DFT results

According to LDA, In3Al5Cu2Ag2 (Fmm2, orthorhombic) has an average DOS within approximately ±0.4 eV of the Fermi level of 0.316 states/eV per atom. According to r2SCAN+rVV10, Co6Lu2YCa3 (Cmmm, orthorhombic) has an average DOS within approximately ±0.4 eV of the Fermi level of 0.794 states/eV per atom. According to PBEsol, FeRuAl4 (Cmmm) (remark: doubtful: it relaxed to a cell whose proportions differ from the given one's by over 8%) has an average DOS within approximately ±0.4 eV of the Fermi level of 0.314 states/eV per atom and a ΔE_mix vs. I4/mmm RuAl2 and I4/mmm FeAl2 of 18.96 meV per atom. At the PBEsol level, Ti4ZrV3C4 (R3m) shows an average DOS within approximately ±0.4 eV of the Fermi level of 0.785 states/eV per atom, a Hill shear modulus of 46.77 GPa, a Young's modulus E in the Hill approximation of 127.7 GPa, a C11 of 229.8 GPa, a C12 of 118.5 GPa and a C13 of 103.6 GPa. At the r2SCAN level, TiZrGe (I4/mmm, tetragonal) shows an average DOS within approximately ±0.4 eV of the Fermi level of 0.923 states/eV per atom and a Γ-point frequency of the computational cell's topmost phonon branch of 319.6 1/cm. According to WC, AgSO4 (P-1, triclinic) has an average DOS within approximately ±0.4 eV of the Fermi level of 0.334 states/eV per atom. According to LDA, SnWSSe3 (Pmn2_1, orthorhombic) has an average DOS within approximately ±0.4 eV of the Fermi level of 0.401 states/eV per atom. According to rMS-RPBEl, MoP (P-6m2, hexagonal) has an average DOS within approximately ±0.4 eV of the Fermi level of 0.395 states/eV per atom. At the LDA level, Ti6Nb4CoPd (I4/mmm) shows an average DOS within approximately ±0.4 eV of the Fermi level of 1.221 states/eV per atom. According to PBEsol, Mn6CrVNb4 (I4/mmm, tetragonal) has an average DOS within approximately ±0.4 eV of the Fermi level of 0.900 states/eV per atom, a Hill shear modulus of 92.00 GPa, a Young's modulus E in the Hill approximation of 245.6 GPa, a Γ-point frequency of the computational cell's topmost phonon branch of 313.3 1/cm, a ΔE_mix vs. P4/mmm Nb2VMn3 and P4/mmm Nb2CrMn3 of -1.679 meV per atom and an isotropic Poisson ratio (VRH) of 0.335. According to HSE06, Cu3HfSe2S2 (Cmm2, orthorhombic) (remark: doubtful: it relaxed to a cell whose proportions differ from the given one's by over 8%) has an average DOS within approximately ±0.4 eV of the Fermi level of 0.450 states/eV per atom and a ΔE_mix vs. P-43m HfCu3S4 and P-43m HfCu3Se4 of -14.07 meV per atom. According to BLYP, WGe2 (I4/mmm, tetragonal) has an average DOS within approximately ±0.4 eV of the Fermi level of 0.272 states/eV per atom. At the HSE06 level, Ga6CuCdCa2 (C222, orthorhombic) shows an average DOS within approximately ±0.4 eV of the Fermi level of 0.223 states/eV per atom, a Γ-point frequency of the computational cell's topmost phonon branch of 245.0 1/cm and a ΔE_mix vs. I-4m2 CaCdGa3 and I-4m2 CaCuGa3 of -8.753 meV per atom. At the r2SCAN level, FeIr3 (P63/mmc) (remark: not the ground state) shows an average DOS within approximately ±0.4 eV of the Fermi level of 0.903 states/eV per atom, a spin polarization around the Fermi energy of 40.30 %, a Γ-point frequency of the computational cell's topmost phonon branch of 224.4 1/cm and a largest local magnetic moment (spin contribution) of 3.163 Bohr magnetons. According to PBEsol, Nb5MoCN5 (P3m1) has an average DOS within approximately ±0.4 eV of the Fermi level of 0.258 states/eV per atom, a Hill shear modulus of 215.8 GPa, a Young's modulus E in the Hill approximation of 532.9 GPa, a C11 of 604.5 GPa, a C12 of 197.2 GPa and a C13 of 155.8 GPa. At the LDA level, Nb2PdS4TeSe (Cm, monoclinic) shows an average DOS within approximately ±0.4 eV of the Fermi level of 0.198 states/eV per atom.